Computed values

formula & space group & case & method & remark & result \\
\hline
L12 LaPd3 & Pm-3m & - & RPBE + Boltzmann transport with electron-phonon scattering & the same calculation in r2SCAN missed its lab check on Hall coefficients for a constant mean free path & 295 K ordinary Hall coeff. (low field, − for electrons, + for holes) 1.91 ×10⁻¹⁰ m³/C; phonon-limited Hall mobility μ_H at 295 K 23 cm²/Vs \\
HgIn & R-3m & r2SCAN structure & LAK + Boltzmann transport with a constant relaxation time & the same calculation in r2SCAN missed its lab check on Hall coefficients for a constant mean free path & ordinary low-field Hall coefficient R_H for B ∥ a at 295 K (negative for electrons) -0.436 ×10⁻¹⁰ m³/C; 295 K low-field ordinary Hall coefficient (B along c, electrons negative, holes positive) -0.386 ×10⁻¹⁰ m³/C; direction-averaged initial slope dρ_H/dB of the ordinary Hall resistivity at 295 K (negative if electron-like) -0.419 ×10⁻¹⁰ m³/C \\
Y-Ni-Ga compound Y3Ni6Ga2 & No. 229 & structure optimized with r2SCAN & LAK + Boltzmann transport with a constant mean free path & the same calculation in r2SCAN missed its lab check & 295 K ordinary Hall coeff. (low field, − for electrons, + for holes) -0.177 ×10⁻¹⁰ m³/C \\
nickel zinc silicide (Ni2Zn3Si) & No. 227 & structure optimized with r2SCAN & PBEsol + Boltzmann transport with a constant relaxation time & the same calculation in r2SCAN missed its lab check on Hall coefficients for a constant mean free path & 295 K ordinary Hall coeff. (low field, − for electrons, + for holes) 1.80 ×10⁻¹⁰ m³/C \\
calcium palladium silicide (CaPd2Si2) & No. 139 & structure optimized with r2SCAN & HSE06 + Boltzmann transport with a constant relaxation time & the same calculation in r2SCAN missed its lab check on Hall coefficients for a constant mean free path; a component's sign depends on the scattering that is assumed & ordinary low-field Hall coefficient R_H for B ∥ a at 295 K (negative for electrons) 0.936 ×10⁻¹⁰ m³/C; 295 K low-field ordinary Hall coefficient (B along c, electrons negative, holes positive) 0.004 ×10⁻¹⁰ m³/C; direction-averaged initial slope dρ_H/dB of the ordinary Hall resistivity at 295 K (negative if electron-like) 0.625 ×10⁻¹⁰ m³/C \\
HfCuSiAs & No. 129 & structure optimized with r2SCAN & PBEsol + Boltzmann transport with a constant mean free path & the same calculation in r2SCAN missed its lab check; a component's sign depends on the scattering that is assumed; so anisotropic that a polycrystal's value can lie far from the mean & ordinary low-field Hall coefficient R_H for B ∥ a at 295 K (negative for electrons) -9.41 ×10⁻¹⁰ m³/C; 295 K low-field ordinary Hall coefficient (B along c, electrons negative, holes positive) -0.993 ×10⁻¹⁰ m³/C; direction-averaged initial slope dρ_H/dB of the ordinary Hall resistivity at 295 K (negative if electron-like) -6.60 ×10⁻¹⁰ m³/C \\
bismuth palladium oxide (Bi2PdO4) & No. 108 & structure optimized with r2SCAN & LAK + Boltzmann transport with a constant mean free path & the same calculation in r2SCAN missed its lab check; it has a gap, or nearly one, in some functional, so may be no metal & ordinary low-field Hall coefficient R_H for B ∥ a at 295 K (negative for electrons) 9.45 ×10⁻¹⁰ m³/C; 295 K low-field ordinary Hall coefficient (B along c, electrons negative, holes positive) -74.0 ×10⁻¹⁰ m³/C; direction-averaged initial slope dρ_H/dB of the ordinary Hall resistivity at 295 K (negative if electron-like) -18.4 ×10⁻¹⁰ m³/C \\
Y-Nb-Sn compound YNb6Sn6 & No. 191 & structure optimized with r2SCAN & HSE06 + Boltzmann transport with a constant relaxation time & the same calculation in r2SCAN missed its lab check on Hall coefficients for a constant mean free path & ordinary low-field Hall coefficient R_H for B ∥ a at 295 K (negative for electrons) 10.2 ×10⁻¹⁰ m³/C; 295 K low-field ordinary Hall coefficient (B along c, electrons negative, holes positive) 18.3 ×10⁻¹⁰ m³/C; direction-averaged initial slope dρ_H/dB of the ordinary Hall resistivity at 295 K (negative if electron-like) 12.9 ×10⁻¹⁰ m³/C \\